First-principles data

Formula & Symmetry & Theory & Remark & Result \\
\hline
pseudowollastonite-type BaGeO3 & - & r2SCAN with the gap of HSE06, with independent particles & - & imaginary refractive index k of the film at 193 nm 0.15; film refractive index at 193 nm 2.05 \\
GaInTe4Tl2 & I-42m, No. 121 & r2SCAN+rVV10 & - & atomic volume 31.8 Å^3/atom \\
GaPSr & Pnma, No. 62 & Boltzmann equation in the hybrid HSE06 & without scattering by electrons; metallic, and in good metals electrons carry most of the heat; the lattice part leaves out scattering by electrons, so may be too high & lattice thermal conductivity anisotropy ratio κ_max/κ_min at room temperature (BTE, HSE06) 1.64; κL along the lowest-κ direction at room temperature (HSE06, BTE) 3.23 W/mK; direction-averaged lattice thermal conductivity κ_lat at room temperature from the HSE06 phonon BTE 3.93 W/mK; κl,avg (HSE06, T = 300 K, grain size 20 nm) 1.68 W/mK \\
S7Sc5 & C2/m, No. 12 & r2SCAN & - & net spin moment 0.00 Bohr magnetons per atom \\
GeK2O15Si6 & Cc, No. 9 & r2SCAN & - & formation energy from the elements -2.80 eV atom⁻¹ \\
AlIn3Sc2 & Cmmm, No. 65 & r2SCAN & - & D_calc 5.98 g/cc; ΔE vs. competing phases 40 meV per atom; cohesive energy 3.58 eV atom⁻¹; electronic DOS g(EF) 0.48 per eV per atom \\
K3S4Sb & I-43m, No. 217 & HSE06 & - & calculated minimum direct band gap 3.45 eV; calculated band gap in the presence of spin-orbit coupling 3.36 eV \\
InP & - & r2SCAN+rVV10 & - & lattice thermal conductivity along the most conductive direction at room temperature (BTE, r2SCAN) 70.79 W/mK \\